Rh(C2H4)2(acac) adsorbed on Rh(111) precovered with 1.3 acac per nm², 1.57 nm² cell, acac: acetylacetonate | RPBE//rev-vdW-DF2 (remark: the same calculation in rev-vdW-DF2 missed its lab check on clean surfaces; it may split as it lands) | change in E<sub>ads</sub> with respect to the pristine surface (positive = less strongly bound) 0.59 eV
adsorbed CH<sub>3</sub>OH on Ru(10-15) bearing 1.2 preadsorbed 2,3-dimethylbutadiene (dmbd) molecules per nm², 1.69 nm² cell, dmbd: 2,3-dimethylbutadiene | rev-vdW-DF2 (remark: this method missed its lab check on clean surfaces; the clean surface's cell may differ in width) | change in E<sub>ads</sub> with respect to the pristine surface (positive = less strongly bound) 0.07 eV
CH3CH2I adsorbed on Mo(110) precovered with 1.1 PhMe per nm², 1.75 nm² cell | r²SCAN+rVV10//rev-vdW-DF2 (remark: the same calculation in rev-vdW-DF2 missed its lab check on clean surfaces; the clean surface's cell may differ in width) | change in E<sub>ads</sub> with respect to the pristine surface (positive = less strongly bound) 0.12 eV
HCHO adsorbed on a (111) iridium surface already carrying 1.9 ethylcyclopentadienyl ligands per square nanometer, slab cell with a surface area of 1.61 nm² | RPBE//rev-vdW-DF2 (remark: the same calculation in rev-vdW-DF2 missed its lab check on clean surfaces; an adsorbed state may be short-lived; the clean surface's cell may differ in width) | change in E<sub>ads</sub> with respect to the pristine surface (positive = less strongly bound) 0.25 eV
SiH3SiHSiH3 adsorbed on Si-terminated TaSi2(10-12) precovered with 15.7 F per nm², 1.53 nm² cell | r²SCAN+rVV10//rev-vdW-DF2 (remark: the same calculation in rev-vdW-DF2 missed its lab check on clean surfaces; the surface itself rearranges; the layer rearranges into a lower form than its reference; an adsorbate has partly split; an adsorbed state may be short-lived; the search may have missed a lower arrangement of the layer; may include a further rebuilding of the surface) | change in E<sub>ads</sub> with respect to the pristine surface (positive = less strongly bound) 1.65 eV